Si2Te3 [R-3m] by rev-vdW-DF2 => density of states N(E) averaged over approximately E_F ± 0.2 eV 0.484 states/eV per atom
GaAlBP3 [Imm2] by PET-MAD-S 1.6 (machine-learned potential) (remark: without LO-TO splitting) => highest phonon wavenumber at q = 0 (without LO–TO splitting) 662 1/cm
Hf2ZrCN2 [P3m1], +1.5% uniaxial strain along [11-20] by r²SCAN => mean lateral strain ε_lat -0.330 %
BaAu₂Ga₂ [I4/mmm, #139], uniaxial [001] strain of +2.25% by LDA (VWN) => density of states N(E) averaged over approximately E_F ± 0.2 eV 0.574 states/eV per atom
SnSi11 [P3m1] by GGA-PBEsol => heat of formation 0.07 eV atom⁻¹
ordered Sr₀.₂₅Ca₀.₇₅Te₀.₅S₀.₅ [Cmmm, #65], (001) in-plane biaxial strain of +1.5% by r²SCAN => atomic volume 29.8 A^3/atom
InN [F-43m], -2.4% uniaxial strain along [111] by LDA => elastic strain energy 5.825 meV atom⁻¹, σ_uniaxial (tensile > 0) -4.938 GPa
YNiBi [P6₃/mmc, #194] by GGA-PBEsol => heat of formation -0.56 eV atom⁻¹
CuV₂O₆ [P1̄, #2], uniaxial [001] strain of -0.5% by SCAN+rVV10 => magnetic moment 0.11 μB/atom
W₄CuGa [I422, #97] by r²SCAN => heat of formation 0.28 eV atom⁻¹
Pt2CuAl [Fm-3m] by GAM (remark: without LO-TO splitting) => highest phonon wavenumber at q = 0 (without LO–TO splitting) 299 1/cm
MgCu₂SiS₃Se [Cm, #8] by r2SCAN+SOC => m_e* 0.25 m_e
MgPd₃Pt₂ [P3̄m1, #164], using the MgPd₃Ag₂ cell parameters by PBEsol+SOC => density of states N(E) averaged over approximately E_F ± 0.2 eV 0.978 states/eV per atom
V₅Ag [Cmmm, #65] by optB86b-vdW => atomic volume 13.8 A^3/atom
SrInAs [P3m1] by HSE => calculated smallest direct gap 0.750 eV
Hf₅TiS₆ [P6̄2m, #189] by PET-OMAD-S (machine-learned potential) => lowest optical-branch frequency at the BZ center (negative for an imaginary mode) 123.3 1/cm
VWRhPt [Pmmm], +4.5% shear strain between [100] and [001] by PBEsol+SOC => density of states N(E) averaged over approximately E_F ± 0.2 eV 0.582 states/eV per atom, average band velocity magnitude at E_F 5.377 10⁵ m/s
Ta2SiC [R-3m], on the lattice of Ta2GaC by LDA => density of states N(E) averaged over approximately E_F ± 0.2 eV 0.639 states/eV per atom, average band velocity magnitude at E_F 5.173 10⁵ m/s
BaPtZnAl₂ [I4mm, #107] by r²SCAN => calculated E_gap 0.00 eV
ordered Hf₀.₅Ti₀.₅Al [P4/mmm, #123], shear strain of +3% between the [001] and [110] directions by PET-MAD-S 1.6 (machine-learned potential) (remark: without LO-TO splitting) => highest phonon wavenumber at q = 0 (without LO–TO splitting) 329 1/cm
Y3ScC2Se2 [P3m1] by optB88-vdW => heat of formation -1.32 eV atom⁻¹
PtBiTe [Pmn21], +2.4% uniaxial strain along [001] by r²SCAN => atomic volume 26.6 A^3/atom
Ba₂Cr₂OSe₂F₂ [I4/mmm, #139] by SevenNet-l3i5 (machine-learned potential) (remark: not the ground state) => stiffness matrix element C44 21.41 GPa, Hill-averaged Poisson ratio 0.347, polycrystalline longitudinal sound velocity 4.519 km/s, transverse acoustic velocity v_T in polycrystalline form 2.188 km/s, Θ_D (elastic) 268.4 K
ScMnGe [P6̄2m, #189] by vdW-DF-cx => magnetic moment 0.87 μB/atom